Calculated properties

With DD-PBE0, we obtain for two H sitting in one O vacancy of amorphous In-Ga-Zn oxide having In:Ga:Zn = 3:1:2 (remark: a learned potential made the glass; not checked against measurements) a standard deviation over sites of the lowest single-hop migration barrier for H moving between metal atoms, charge state 0 of 0.22 eV.

Calculations on hydrogen interstitial defect in a-In-Hf-O, In/Hf = 5/1 with DD-PBE0 (remark: a learned potential made the glass; not checked against measurements) yield an inter-site standard deviation of the lowest single-step proton migration barrier between O atoms, charge +1 of 0.27 eV.

Calculations on V_O in amorphous In-Y-O (In:Y = 5:1 at. ratio) with r²SCAN (remark: a learned potential made the glass; not checked against measurements) yield a σ over sites of the lowest single-hop barrier for vacancy migration, charge +2 of 0.39 eV.